PET-MAD-S 1.6 (machine-learned potential) run on CdSr2Se2F2 [P-4m2] finished: shear modulus (Hill average) = 28.69 GPa, Young's modulus (Hill average) = 73.05 GPa, elastic constant C11 = 105.8 GPa, elastic constant C12 = 20.60 GPa, elastic constant C13 = 37.00 GPa, elastic constant C33 = 81.92 GPa
MACE-MPA-0 (machine-learned potential) run on CdSnAg2Cl6 [R3] finished: shear modulus (Hill average) = 5.73 GPa, Young's modulus (Hill average) = 16.34 GPa, elastic constant C11 = 50.59 GPa, elastic constant C12 = 34.17 GPa, elastic constant C13 = 31.22 GPa, elastic constant C33 = 44.67 GPa
SevenNet-0 (machine-learned potential) run on ordered Mg0.25Hg0.25Zn0.5Te0.75Se0.25 [Cm] finished: shear modulus (Hill average) = 13.28 GPa, Young's modulus (Hill average) = 35.93 GPa, highest zone-centre vibration of the computed cell = 255.7 cm⁻¹, energy of mixing from MgHgZn2Se4 and MgHgZn2Te4 in the I-42m structure = 7.934 meV/atom, Poisson's ratio (Hill average) = 0.353, longitudinal speed of sound in a polycrystal = 3.257 km/s
PBEsol run on ordered Hg0.2Zn0.8Se0.8Te0.2 [Imm2] finished: shear modulus (Hill average) = 23.53 GPa, Young's modulus (Hill average) = 62.29 GPa, Poisson's ratio (Hill average) = 0.324, longitudinal speed of sound in a polycrystal = 3.841 km/s, transverse speed of sound in a polycrystal = 1.961 km/s
SevenNet-l3i5 (machine-learned potential) run on RhLaLi2O4 [P2/m] finished: shear modulus (Hill average) = 29.79 GPa, Young's modulus (Hill average) = 78.47 GPa, Poisson's ratio (Hill average) = 0.317, longitudinal speed of sound in a polycrystal = 4.501 km/s, transverse speed of sound in a polycrystal = 2.329 km/s, elastic Debye temperature = 338.3 K
PBEsol run on BeKP [P-6m2] finished: shear modulus (Hill average) = 36.43 GPa, Young's modulus (Hill average) = 87.42 GPa, elastic constant C11 = 140.7 GPa, elastic constant C12 = 33.12 GPa, elastic constant C13 = 8.20 GPa
LDA run on RuSr2N2 [I4/mmm] finished: shear modulus (Hill average) = 36.36 GPa, Young's modulus (Hill average) = 95.43 GPa, elastic constant C11 = 105.2 GPa, elastic constant C12 = 80.26 GPa, elastic constant C13 = 49.55 GPa, elastic constant C33 = 207.0 GPa
MACE-MPA-0 (machine-learned potential) run on Al3NiCa3Si2 [P-62m] finished: shear modulus (Hill average) = 51.39 GPa, Young's modulus (Hill average) = 123.7 GPa, elastic constant C11 = 123.5 GPa, elastic constant C12 = 38.88 GPa, elastic constant C13 = 40.31 GPa, elastic constant C33 = 142.2 GPa